cubic Li$_3$PdSi (P2$_1$3) by the learned potential PET-MAD, at its own relaxed structure and not DFT's => relaxed volume (MLIP only) 14.36 Å³/atom, formation energy after relaxation with a machine-learned potential only -0.483 eV/atom, distance to the convex hull for the structure optimised solely with a machine-learnt potential -17 meV atom⁻¹